Simulation summary

- β-potassium carbonate: DD-RSH-CAM computed Eg^dir − Eg (DD-RSH-CAM) 0.00 eV